First-principles data

Calculations on a dilute O impurity in TaW2C3 (P63/mmc) with DFT (r2SCAN) yield a ΔH_sol(O on C site) of -1.27 eV, an enthalpy of solution of O substituting for C at the solubility limit of 2.65 eV and a relaxation volume of O on the C site of 2.0 Å³. With DFT (r2SCAN), we obtain for a dilute O impurity in Sc3C2 (C2/m) a ΔH_sol(O on C site) of -7.14 eV, an enthalpy of solution of O substituting for C at the solubility limit of -0.29 eV and a relaxation volume of O on the C site of -3.6 Å³.